First-principles data

Q: What does LDA give for Ti₃Pd₂PtGe₂Si (space group Amm2)?
A: The D(E) averaged from about 0.2 eV below to about 0.2 eV above EF is 0.556 states/eV per atom.

Task: estimate the r2SCAN result for HfTi2C2 (space group P3m1) (at 2.5 GPa).
Answer: D(E) averaged from about 0.2 eV below to about 0.2 eV above EF 0.347 states/eV per atom

Task: estimate the PBEsol result for Sr₂Os₄GeP₃ (space group Amm2) (P = 3 GPa).
Answer: D(E) averaged from about 0.2 eV below to about 0.2 eV above EF 0.378 states/eV per atom

Measurements on Mn3B4 (orthorhombic, Immm) at ambient pressure find an ordered moment of 0.44 μB (for Mn, 4.2 K, Mn II site).
Task: estimate the v2-sregTM result for Mn₃B₄ (space group Immm) (P = 4 GPa).
Answer: D(E) averaged from about 0.2 eV below to about 0.2 eV above EF 0.435 states/eV per atom, spin polarisation near the Fermi level 7.65 % and max. atomic spin moment ms 2.124 μB

Task: estimate the LDA (VWN) result for WIrO₄ (space group Cmmm) (under biaxial strain of +1% in the (100) plane).
Answer: D(E) averaged from about 0.2 eV below to about 0.2 eV above EF 0.298 states/eV per atom

Q: What does HSE06 give for CaYLi₂Sn₂ (space group P3̄m1)?
A: The D(E) averaged from about 0.2 eV below to about 0.2 eV above EF is 0.364 states/eV per atom.

Q: What does PBEsol give for MnFeRhGe (space group F4̄3m)?
A: The D(E) averaged from about 0.2 eV below to about 0.2 eV above EF is 0.647 states/eV per atom, the Fermi velocity averaged over the Fermi surface is 1.787 10⁵ m/s, the spin polarisation near the Fermi level is 88.54 %, the Hill shear modulus is 91.79 GPa, the Young's modulus E in the Hill approximation is 243.0 GPa and the c11 is 311.2 GPa.

Task: estimate the HISS result for CrCo₄Ga₃ (space group P4/mmm) (P = 4 GPa).
Answer: D(E) averaged from about 0.2 eV below to about 0.2 eV above EF 0.279 states/eV per atom, spin polarisation near the Fermi level -15.04 % and max. atomic spin moment ms 2.342 μB

Q: What does TM give for IrPtNi₂Al₄ (space group I4mm) (uniaxial [110] strain of +3%)?
A: The D(E) averaged from about 0.2 eV below to about 0.2 eV above EF is 0.477 states/eV per atom.

Task: estimate the LDA result for VMnCoNi (space group Pmmm).
Answer: D(E) averaged from about 0.2 eV below to about 0.2 eV above EF 0.867 states/eV per atom, Fermi velocity averaged over the Fermi surface 2.924 10⁵ m/s, spin polarisation near the Fermi level 14.56 %, Hill shear modulus 140.4 GPa, Young's modulus E in the Hill approximation 358.4 GPa and max. atomic spin moment ms 1.203 μB

Q: What does r2SCAN give for Ti₂N₂Se (space group P6₃/mmc) (in the unit cell of Hf₂N₂Se)?
A: The D(E) averaged from about 0.2 eV below to about 0.2 eV above EF is 0.166 states/eV per atom, the Hill shear modulus is 31.73 GPa, the Young's modulus E in the Hill approximation is 82.39 GPa, the c11 is 127.9 GPa, the c12 is 58.94 GPa and the c13 is 34.63 GPa.

Task: estimate the PBEsol result for SrRuO₃ (space group P6₃mc) (P = 5 GPa).
Answer: D(E) averaged from about 0.2 eV below to about 0.2 eV above EF 0.656 states/eV per atom

Q: What does PBEsol give for BaBiF₆ (space group R3̄m) (P = 2 GPa)?
A: The D(E) averaged from about 0.2 eV below to about 0.2 eV above EF is 0.415 states/eV per atom.

Q: What does LDA give for Os₂Fe₄GaSn (space group Amm2) (under biaxial strain of +2.4% in the (010) plane)?
A: The D(E) averaged from about 0.2 eV below to about 0.2 eV above EF is 1.091 states/eV per atom, the spin polarisation near the Fermi level is -10.81 % and the max. atomic spin moment ms is 2.168 μB.

Task: estimate the PBEsol result for Au4Ag2Sn3 (space group C2/m).
Answer: D(E) averaged from about 0.2 eV below to about 0.2 eV above EF 0.304 states/eV per atom, Hill shear modulus 17.29 GPa, Young's modulus E in the Hill approximation 48.95 GPa, Hill-averaged Poisson ratio 0.416, longitudinal acoustic velocity (polycrystalline average) 3.066 km/s and polycrystalline transverse sound velocity 1.164 km/s

Task: estimate the r2SCAN result for CrCo₂PdN (space group P4/mmm) (uniaxial [001] strain of +1.6%).
Answer: D(E) averaged from about 0.2 eV below to about 0.2 eV above EF 0.728 states/eV per atom, spin polarisation near the Fermi level -8.62 % and max. atomic spin moment ms 2.916 μB